We ran GAM on Si substituting for Al in In3AlAs2Sb2 (C2) (1 in 5) (remark: doubtful) and found that its substitution energy is -0.1 eV. We ran r2SCAN on Ga incorporated on the In sublattice (GaIn) in InAg2Se2S (Cc) (1 in every 6 substituted) and found that its substitution energy is -0.1 eV. When W substituting for Zn in ZnTe (F-43m) (1 in 16) is calculated with SCAN+rVV10 (remark: doubtful: it includes the strain energy of another functional's geometry), the substitution energy is 4.9 eV. We ran PET-OMat-S (machine-learned potential) on Cu incorporated on the Ag sublattice (CuAg) in AgPt2Sc (I4/mmm) (1 in every 8 substituted) and found that its substitution energy is -0.2 eV. We ran PET-OMat-S (machine-learned potential) on Al substituting for Ge in Zr2TiGeO8 (I-4) (1 in 4) and found that its substitution energy is -2.0 eV. When Pb incorporated on the Al sublattice (PbAl) (site 2 of 2) in Al4Ga3N7 (C2/m) (1 in every 16 substituted) is calculated with r2SCAN+rVV10, the substitution energy is 8.6 eV. We ran PBEsol on Nd incorporated on the La sublattice (NdLa) in PtLaGe3 (I4mm) (1 in every 5 substituted) and found that its substitution energy is 0.3 eV. We ran AM05 on Cs incorporated on the Rb sublattice (CsRb) in PdRb2Se2 (Immm) (1 in every 16 substituted) (remark: doubtful: it includes the strain energy of another functional's geometry) and found that its substitution energy is -0.1 eV. We ran r2SCAN on P substituting for Se (site 5 of 5) in SnGe5SSe5 (Pm) (1 in 10) and found that its substitution energy is 0.9 eV. We ran GAM on Bi incorporated on the Sb sublattice (BiSb) (11-fold site) in Ru3Ti2Sb2 (R3m) (1 in every 14 substituted) (remark: doubtful: it includes the strain energy of another functional's geometry) and found that its substitution energy is 1.3 eV. We ran PBEsol on Au substituting for Cd in AgCuCdSiTe4 (I-4) (1 in 5) and found that its substitution energy is 0.8 eV. We ran SevenNet-0+D3(BJ) (machine-learned potential) on Ba incorporated on the Y sublattice (BaY) (site 1 of 2) in cubic Y2O3 (1 in every 16 substituted) and found that its substitution energy is 4.2 eV. When Sr incorporated on the Sc sublattice (SrSc) in ZrCuScSe4 (Imma) (1 in every 4 substituted) is calculated with HSE06, the substitution energy is 1.9 eV. We ran r2SCAN+D3(BJ)-ATM on Ge incorporated on the In sublattice (GeIn) in ordered In0.2Al0.8P (I-4m2) (1 in every 5 substituted) (remark: doubtful: it includes the strain energy of another functional's geometry) and found that its substitution energy is 1.6 eV. We ran PBEsol on Bi incorporated on the Pb sublattice (BiPb) (site 1 of 6) in Pb6SSe3Te2 (Pmm2) (1 in every 24 substituted) (remark: doubtful) and found that its substitution energy is 0.4 eV. We ran r2SCAN+SOC on Ti incorporated on the Zr sublattice (TiZr) in TaZrC2 (R-3m) (1 in every 8 substituted) (remark: doubtful: it includes the strain energy of another functional's geometry) and found that its substitution energy is 0.3 eV.